{"compound": "Ca5GaGe2", "space_group": "I4/mcm", "system": "neutral Ge antisite on the Ga site, 32-atom supercell, elemental reference states", "method": "r2SCAN", "defect formation energy [eV]": -0.9}
{"compound": "HfZrZn4", "space_group": "F-43m", "system": "neutral Zn-on-Zr antisite, 24-atom cell, from the pure elements", "method": "LDA", "remark": "doubtful: it includes the strain energy of another functional's geometry", "defect formation energy [eV]": 0.9}
{"compound": "Sr2Pd3Ge", "space_group": "R-3m", "system": "neutral Ge antisite on the Pd site, 24-atom supercell, elemental reference states", "method": "PBEsol", "defect formation energy [eV]": 0.5}
{"compound": "ScCu3Ga2", "space_group": "P63/mmc", "system": "neutral Ga self-interstitial, 36-atom supercell, elemental reference states", "method": "r2SCAN", "defect formation energy [eV]": 1.1}
{"compound": "In2GaBAs4", "space_group": "Pmm2", "system": "neutral Ga-on-B antisite, 32-atom cell, from the pure elements", "method": "PBEsol", "defect formation energy [eV]": -1.8}
{"compound": "In7P2Sb5", "space_group": "Cm", "system": "neutral In-site vacancy (site 7 of 7), 42-atom supercell, elemental reference states", "method": "PET-OMat-S (machine-learned potential)", "defect formation energy [eV]": 2.4}
{"compound": "Fe3Ni", "space_group": "R-3m", "system": "neutral Ni-site vacancy, 32-atom simulation cell, Ni-rich chemical potentials", "method": "PBEsol", "defect formation energy [eV]": 1.9}
{"compound": "Zr5C4N", "space_group": "Immm", "system": "neutral Zr-site vacancy (site 3 of 3), 30-atom supercell, elemental reference states", "method": "r2SCAN", "defect formation energy [eV]": 7.8}
{"compound": "Ru2Co3NiAl6", "space_group": "Pmmm", "system": "neutral Al antisite on the Co site (site 1 of 2), 24-atom supercell, elemental reference states", "method": "r2SCAN", "defect formation energy [eV]": 0.8}
{"compound": "Ca2Ir3Si", "space_group": "R-3m", "system": "neutral Si-site vacancy, 24-atom supercell, elemental reference states", "method": "HSE06", "remark": "doubtful: it includes the strain energy of another functional's geometry", "defect formation energy [eV]": 3.6}
{"compound": "V2TaNbO8", "space_group": "Cmm2", "system": "neutral Nb antisite on the vanadium site (site 2 of 2), 24-atom supercell, elemental reference states", "method": "TPSS", "remark": "doubtful: it includes the strain energy of another functional's geometry", "defect formation energy [eV]": 0.3}
{"compound": "EuI2", "space_group": "Pbca", "system": "neutral Eu vacancy, 24-atom cell, I-rich", "method": "r2SCAN", "defect formation energy [eV]": -1.5}
{"compound": "LaOs4As12", "space_group": "Im-3", "system": "neutral Os-site vacancy, 34-atom supercell, elemental reference states", "method": "SevenNet-l3i5 (machine-learned potential)", "defect formation energy [eV]": 2.1}
{"compound": "Zr4O", "space_group": "R-3", "system": "neutral Zr self-interstitial, 30-atom simulation cell, Zr-rich chemical potentials", "method": "r2SCAN", "defect formation energy [eV]": 3.1}
{"compound": "CaAuBi2", "space_group": "P4/nmm", "system": "neutral interstitial O, 32-atom supercell, elemental reference states", "method": "r2SCAN+D3(BJ)-ATM", "defect formation energy [eV]": -2.0}
{"compound": "CdHg3Zn4S8", "space_group": "P3m1", "system": "neutral S-site vacancy (site 6 of 8), 48-atom supercell, elemental reference states", "method": "PET-OMat-S (machine-learned potential)", "defect formation energy [eV]": 3.2}
{"compound": "Sc4AsSb3", "space_group": "Cmmm", "system": "neutral Sb-on-As antisite, 32-atom cell, from the pure elements", "method": "PET-OMat-S (machine-learned potential)", "defect formation energy [eV]": 0.7}
{"compound": "In2Ga5P4As3", "space_group": "Cm", "system": "neutral P-site vacancy (site 3 of 4), 28-atom supercell, elemental reference states", "method": "r2SCAN+D4", "defect formation energy [eV]": 4.0}
{"compound": "TiCoAl5", "space_group": "P4/mmm", "system": "neutral Ti-site vacancy, 28-atom supercell, elemental reference states", "method": "r2SCAN", "defect formation energy [eV]": 1.7}
{"compound": "TeSe2", "space_group": "C2", "system": "neutral Te self-interstitial, 24-atom simulation cell, Te-rich chemical potentials", "method": "HSE06+D3(BJ)", "remark": "doubtful: it includes the strain energy of another functional's geometry", "defect formation energy [eV]": 1.4}
{"compound": "Ca2PdZn3Al4", "space_group": "P-4m2", "system": "neutral Zn antisite on the Al site (site 3 of 3), 30-atom supercell, elemental reference states", "method": "HSE06", "remark": "doubtful: it includes the strain energy of another functional's geometry", "defect formation energy [eV]": 0.3}
{"compound": "TiTa2VSi8", "space_group": "C2", "system": "neutral Ta-site vacancy, 36-atom supercell, elemental reference states", "method": "MS0", "remark": "doubtful: it includes the strain energy of another functional's geometry", "defect formation energy [eV]": 0.7}
{"compound": "In6PAs4Sb", "space_group": "P3m1", "system": "neutral In-site vacancy (site 5 of 6), 36-atom supercell, elemental reference states", "method": "GAM", "remark": "doubtful: it includes the strain energy of another functional's geometry", "defect formation energy [eV]": 0.8}
{"compound": "Ta13W3", "space_group": "Amm2", "system": "neutral interstitial H, 32-atom simulation cell, W-rich chemical potentials", "method": "HSE06", "remark": "doubtful: it includes the strain energy of another functional's geometry", "defect formation energy [eV]": -0.7}